Computed values

We ran DFT-r2SCAN on RuIn4 (space group Im-3m) and found that its mean Bader effective charge QB of Ru is -0.73 e and its mean Bader effective charge QB of In is 0.18 e.
When Rb3NiO2 (space group P42/mnm) is calculated with r2SCAN+rVV10, the conduction-band effective mass is 3.80 m_e.